Calculated properties

Formula	Symmetry	Case	Method	Density of states within about 0.4 eV of the Fermi energy [states/eV per atom]
Rh3CoNi3Al7	P1	-	r²SCAN+rVV10	0.483
dititanium carbide (Ti2C)	P-3m1	Ti_i⁰, 27-atom cell	HSE	0.582